{"formula": "Al3BN2As2", "sg": "Cm", "xc": "GGA-PBEsol", "E_form [eV per atom]": -0.5}
{"formula": "HfPtS2", "sg": "R-3m, no. 166", "xc": "r2SCAN+SOC", "E_form [eV per atom]": -1.0}